Calculations on Ba3Gd2O7 (barium gadolinium oxide) (I4/mmm) with r²SCAN yield a magnetization M of 1.00 μ_B/atom.

Calculations on the (10-10) face of RbNiBr3 (rubidium nickel bromide) (P63/mmc) (terminated by RbBr over 2 Br) with r2SCAN+U+rVV10 yield a surface energy per unit area of 0.20 J/m^2.

With r2SCAN with HSE06 band edges, we obtain for Ta vacancy in beta-TaON (P21/c) (in the growth that favours it most) an energy of formation for net charge -3 with the electron chemical potential at the VBM of 15.26 eV, an energy of formation for net charge -4 with the electron chemical potential at the VBM of 16.80 eV and an energy of formation for net charge -5 with the electron chemical potential at the VBM of 18.83 eV.

With HSE06, we obtain for the point defect F_S in As1 S1 (Pbcn) (Wyckoff position 8d at (0.13, 0.12, 0.45)) an E(+/−) - E_VBM of 0.72 eV and an E_CBM - E(+/−) of 0.49 eV.

Calculations on the point defect Ge_B in B1 P1 S4 (I222) with r2SCAN+rVV10 with HSE06 band edges yield an E(+/0) - E_VBM of 1.68 eV, an E_CBM - E(+/0) of 1.41 eV, an E(0/−) - E_VBM of 1.92 eV and an E_CBM - E(0/−) of 1.17 eV.

With r2SCAN with HSE06 band edges, we obtain for Li on Zn's site in ZnPdF6 (R-3) (in the growth that favours it most) (remark: further charges may be stable) an energy of formation for net charge 0 with the electron chemical potential at the VBM of 1.64 eV and an energy of formation for net charge -1 with the electron chemical potential at the VBM of 2.76 eV.

Calculations on the (100) face of Y-Zn compound YZn3 (Pnma) (terminated by Zn over YZn) with r²SCAN yield an electron work function of 3.67 eV.

With r²SCAN, we obtain for Ga_i diffusion in AlAs (aluminum arsenide) (zinc-blende, +1 charge state) a 3D migration barrier of 1.38 eV.

With HSE06, we obtain for the point defect Cl_O in geikielite (MgTiO3) (remark: further charges may be stable) an E(+/0) - E_VBM of 4.21 eV and an E_CBM - E(+/0) of 1.10 eV.

Calculations on the point defect Sc_Mg in T2-MgAl2C2 (P-3m1) with HSE06 (remark: further charges may be stable) yield an E(+/0) - E_VBM of 2.12 eV and an E_CBM - E(+/0) of 0.37 eV.

Calculations on the (101) face of Hf-Pt compound Hf2Pt3 (I4/mmm) (terminated by Pt over Hf) with r²SCAN yield an electron work function of 4.26 eV.

With HSE06, we obtain for the point defect V_Ga in α′-Ga2S3 (Cc) (at (0.16, 0.4, 0.49), Wyckoff 4a) an E(2+/+) - E_VBM of 0.28 eV, an E_CBM - E(2+/+) of 2.66 eV, an E(+/−) - E_VBM of 0.80 eV, an E_CBM - E(+/−) of 2.14 eV, an E(−/3−) - E_VBM of 1.54 eV and an E_CBM - E(−/3−) of 1.41 eV.

With r2SCAN+rVV10, we obtain for Pd5SnSe2 (palladium tin selenide) (I4/mmm) a theoretical electronic band gap of 0.00 eV.

With r²SCAN, we obtain for a dilute Ti solute in NiPdSi2 (nickel palladium silicide) (P21/m) (remark: it replaces Ni) a solution energy at the solubility limit of 1.50 eV and a volume change of 7.9 Å³ per solute atom.

Calculations on substitutional vanadium on the magnesium site in ordered Mg0.2Cd0.8Se (I-4) (Δμ at the growth limit of lowest defect ΔHf) with r2SCAN+rVV10 with HSE06 band edges yield an energy of formation for net charge +3 with the electron chemical potential at the VBM of -0.35 eV, an energy of formation for net charge +2 with the electron chemical potential at the VBM of -0.53 eV, an energy of formation for net charge +1 with the electron chemical potential at the VBM of -0.48 eV, an energy of formation for net charge 0 with the electron chemical potential at the VBM of 1.16 eV and an energy of formation for net charge -1 with the electron chemical potential at the VBM of 4.04 eV.

With r2SCAN with HSE06 band edges, we obtain for the point defect W_Sb in La1 O6 Pd1 Sb1 (P312) a number of unpaired electrons (q = +1) of 0.00, a number of unpaired electrons (q = 0) of 1 and a number of unpaired electrons (q = -1) of 0.00.